DFT results

- Ag6ZnSn [Amm2]: r²SCAN plasma energy 7.21 eV, √⟨v_F²⟩ 11.5 ×10⁵ m/s, ρλ 11.2 ×10⁻¹⁶ Ω m², plasma frequency along the direction where it is lowest 6.81 eV, max. plasma freq. 7.62 eV, ρ × λ (best axis) 10.2 ×10⁻¹⁶ Ω m²
- Ti3Pd2Cu2As4 [Pm]: r²SCAN plasma energy 1.67 eV, √⟨v_F²⟩ 1.94 ×10⁵ m/s, ρλ 36.6 ×10⁻¹⁶ Ω m², plasma frequency along the direction where it is lowest 1.38 eV, max. plasma freq. 1.98 eV, ρ × λ (best axis) 27.0 ×10⁻¹⁶ Ω m²
- Mg2CoSn2 [P21/m]: r²SCAN plasma energy 2.99 eV, √⟨v_F²⟩ 4.10 ×10⁵ m/s, ρλ 24.3 ×10⁻¹⁶ Ω m², plasma frequency along the direction where it is lowest 2.62 eV, max. plasma freq. 3.53 eV, ρ × λ (best axis) 18.5 ×10⁻¹⁶ Ω m²
- Sc5Ni2Ga5 [C2/m]: r²SCAN plasma energy 2.51 eV, √⟨v_F²⟩ 2.41 ×10⁵ m/s, ρλ 20.6 ×10⁻¹⁶ Ω m², plasma frequency along the direction where it is lowest 2.47 eV, max. plasma freq. 2.57 eV, ρ × λ (best axis) 20.1 ×10⁻¹⁶ Ω m²
- Ag7Te2Se2 [Cm]: r²SCAN plasma energy 2.24 eV, √⟨v_F²⟩ 3.31 ×10⁵ m/s, ρλ 34.5 ×10⁻¹⁶ Ω m², plasma frequency along the direction where it is lowest 1.14 eV, max. plasma freq. 2.79 eV, ρ × λ (best axis) 22.4 ×10⁻¹⁶ Ω m²
- Sc4AgInGa2 [R-3m]: r²SCAN plasma energy 2.68 eV, √⟨v_F²⟩ 2.73 ×10⁵ m/s, ρλ 21.1 ×10⁻¹⁶ Ω m², plasma frequency along the direction where it is lowest 2.52 eV, max. plasma freq. 2.75 eV, ρ × λ (best axis) 20.2 ×10⁻¹⁶ Ω m²
- Sr3Mg7Pt4 [C2/m]: r²SCAN plasma energy 3.67 eV, √⟨v_F²⟩ 5.35 ×10⁵ m/s, ρλ 20.8 ×10⁻¹⁶ Ω m², plasma frequency along the direction where it is lowest 3.25 eV, max. plasma freq. 4.02 eV, ρ × λ (best axis) 17.5 ×10⁻¹⁶ Ω m²
- Sc4InSbN2 [P-6m2]: r²SCAN plasma energy 3.85 eV, √⟨v_F²⟩ 4.46 ×10⁵ m/s, ρλ 16.8 ×10⁻¹⁶ Ω m², plasma frequency along the direction where it is lowest 1.87 eV, max. plasma freq. 4.53 eV, ρ × λ (best axis) 12.9 ×10⁻¹⁶ Ω m²
- discandium carbide [Cmcm]: r²SCAN plasma energy 1.93 eV, √⟨v_F²⟩ 2.24 ×10⁵ m/s, ρλ 31.5 ×10⁻¹⁶ Ω m², plasma frequency along the direction where it is lowest 1.33 eV, max. plasma freq. 2.26 eV, ρ × λ (best axis) 23.2 ×10⁻¹⁶ Ω m²
- SrLaAuZn [F-43m]: r²SCAN plasma energy 4.23 eV, √⟨v_F²⟩ 5.29 ×10⁵ m/s, ρλ 15.5 ×10⁻¹⁶ Ω m²
- Y6P2SeS3 [C2/m]: r²SCAN plasma energy 4.07 eV, √⟨v_F²⟩ 6.63 ×10⁵ m/s, ρλ 20.7 ×10⁻¹⁶ Ω m², plasma frequency along the direction where it is lowest 3.49 eV, max. plasma freq. 4.71 eV, ρ × λ (best axis) 16.2 ×10⁻¹⁶ Ω m²
- Sc6Pd5Bi [Immm]: r²SCAN plasma energy 3.78 eV, √⟨v_F²⟩ 4.51 ×10⁵ m/s, ρλ 16.5 ×10⁻¹⁶ Ω m², plasma frequency along the direction where it is lowest 3.39 eV, max. plasma freq. 4.41 eV, ρ × λ (best axis) 12.7 ×10⁻¹⁶ Ω m²
- In3SnSe6 [P21/m]: r²SCAN+rVV10 plasma energy 1.67 eV, √⟨v_F²⟩ 4.77 ×10⁵ m/s, ρλ 88.4 ×10⁻¹⁶ Ω m², plasma frequency along the direction where it is lowest 0.89 eV, max. plasma freq. 2.56 eV, ρ × λ (best axis) 38.4 ×10⁻¹⁶ Ω m²
- HfZr4Rh [C2/m]: r²SCAN plasma energy 3.02 eV, √⟨v_F²⟩ 3.03 ×10⁵ m/s, ρλ 18.0 ×10⁻¹⁶ Ω m², plasma frequency along the direction where it is lowest 2.34 eV, max. plasma freq. 3.58 eV, ρ × λ (best axis) 13.2 ×10⁻¹⁶ Ω m²
- Ba2PdAuAl6 [R-3m]: r²SCAN plasma energy 3.13 eV, √⟨v_F²⟩ 6.08 ×10⁵ m/s, ρλ 32.0 ×10⁻¹⁶ Ω m², plasma frequency along the direction where it is lowest 3.12 eV, max. plasma freq. 3.14 eV, ρ × λ (best axis) 31.1 ×10⁻¹⁶ Ω m²
- Mg3Ni2Ga9 [Immm]: r²SCAN plasma energy 5.02 eV, √⟨v_F²⟩ 8.26 ×10⁵ m/s, ρλ 16.5 ×10⁻¹⁶ Ω m², plasma frequency along the direction where it is lowest 4.47 eV, max. plasma freq. 5.63 eV, ρ × λ (best axis) 13.7 ×10⁻¹⁶ Ω m²
- Li2ZrP2 [P-3m1]: r²SCAN plasma energy 0.68 eV, √⟨v_F²⟩ 3.12 ×10⁵ m/s, ρλ 370 ×10⁻¹⁶ Ω m², plasma frequency along the direction where it is lowest 0.36 eV, max. plasma freq. 0.79 eV, ρ × λ (best axis) 288 ×10⁻¹⁶ Ω m²
- TaOs3Be8 [P3m1]: r²SCAN plasma energy 3.50 eV, √⟨v_F²⟩ 4.68 ×10⁵ m/s, ρλ 20.0 ×10⁻¹⁶ Ω m², plasma frequency along the direction where it is lowest 2.53 eV, max. plasma freq. 3.89 eV, ρ × λ (best axis) 16.3 ×10⁻¹⁶ Ω m²
- Ni5CoSe8 [F-43m]: r²SCAN plasma energy 2.87 eV, √⟨v_F²⟩ 3.83 ×10⁵ m/s, ρλ 25.4 ×10⁻¹⁶ Ω m², degree of transport spin polarisation -44 %
- Y3RuZn2 [P4/mmm]: r²SCAN plasma energy 4.65 eV, √⟨v_F²⟩ 4.96 ×10⁵ m/s, ρλ 11.8 ×10⁻¹⁶ Ω m², plasma frequency along the direction where it is lowest 4.25 eV, max. plasma freq. 4.83 eV, ρ × λ (best axis) 10.9 ×10⁻¹⁶ Ω m²
- HfAu2Zn [Fm-3m]: r²SCAN plasma energy 6.19 eV, √⟨v_F²⟩ 8.29 ×10⁵ m/s, ρλ 11.1 ×10⁻¹⁶ Ω m²
- Nb15Rh [Pm-3m]: r²SCAN plasma energy 6.61 eV, √⟨v_F²⟩ 5.36 ×10⁵ m/s, ρλ 6.61 ×10⁻¹⁶ Ω m²
- La2CuZn5 [Cmcm]: r²SCAN plasma energy 3.22 eV, √⟨v_F²⟩ 3.29 ×10⁵ m/s, ρλ 16.8 ×10⁻¹⁶ Ω m², plasma frequency along the direction where it is lowest 2.47 eV, max. plasma freq. 3.78 eV, ρ × λ (best axis) 12.2 ×10⁻¹⁶ Ω m²
- Ag8AuZn2 [C2/m]: r²SCAN plasma energy 7.92 eV, √⟨v_F²⟩ 12.5 ×10⁵ m/s, ρλ 10.2 ×10⁻¹⁶ Ω m², plasma frequency along the direction where it is lowest 7.36 eV, max. plasma freq. 8.29 eV, ρ × λ (best axis) 9.55 ×10⁻¹⁶ Ω m²
- YbZnIn [P63/mmc]: r²SCAN plasma energy 4.87 eV, √⟨v_F²⟩ 5.57 ×10⁵ m/s, ρλ 12.2 ×10⁻¹⁶ Ω m², plasma frequency along the direction where it is lowest 4.09 eV, max. plasma freq. 6.15 eV, ρ × λ (best axis) 8.34 ×10⁻¹⁶ Ω m²
- Mg3Au4Sn [Im-3m]: r²SCAN plasma energy 7.74 eV, √⟨v_F²⟩ 12.2 ×10⁵ m/s, ρλ 10.3 ×10⁻¹⁶ Ω m²
- Pd4PtAu7 [P-3m1]: r²SCAN plasma energy 6.08 eV, √⟨v_F²⟩ 6.88 ×10⁵ m/s, ρλ 10.2 ×10⁻¹⁶ Ω m², plasma frequency along the direction where it is lowest 5.77 eV, max. plasma freq. 6.23 eV, ρ × λ (best axis) 8.81 ×10⁻¹⁶ Ω m²
- Ca2GaSn2 [C2/m]: r²SCAN plasma energy 2.33 eV, √⟨v_F²⟩ 3.97 ×10⁵ m/s, ρλ 38.3 ×10⁻¹⁶ Ω m², plasma frequency along the direction where it is lowest 2.27 eV, max. plasma freq. 2.38 eV, ρ × λ (best axis) 37.0 ×10⁻¹⁶ Ω m²
- BaSbSe3 [P21/c]: r²SCAN+rVV10 plasma energy 1.43 eV, √⟨v_F²⟩ 5.35 ×10⁵ m/s, ρλ 147 ×10⁻¹⁶ Ω m², plasma frequency along the direction where it is lowest 0.24 eV, max. plasma freq. 2.41 eV, ρ × λ (best axis) 53.6 ×10⁻¹⁶ Ω m²
- ScAg2Zn [I-4m2]: r²SCAN plasma energy 5.27 eV, √⟨v_F²⟩ 6.34 ×10⁵ m/s, ρλ 11.5 ×10⁻¹⁶ Ω m², plasma frequency along the direction where it is lowest 4.16 eV, max. plasma freq. 5.75 eV, ρ × λ (best axis) 9.80 ×10⁻¹⁶ Ω m²
- CuAuTe2 [I-42d]: r²SCAN+rVV10 plasma energy 4.64 eV, √⟨v_F²⟩ 5.69 ×10⁵ m/s, ρλ 14.5 ×10⁻¹⁶ Ω m², plasma frequency along the direction where it is lowest 4.52 eV, max. plasma freq. 4.86 eV, ρ × λ (best axis) 13.9 ×10⁻¹⁶ Ω m²
- CaPd2Zn9 [I41/amd]: r²SCAN plasma energy 4.11 eV, √⟨v_F²⟩ 4.58 ×10⁵ m/s, ρλ 14.8 ×10⁻¹⁶ Ω m², plasma frequency along the direction where it is lowest 3.99 eV, max. plasma freq. 4.17 eV, ρ × λ (best axis) 14.4 ×10⁻¹⁶ Ω m²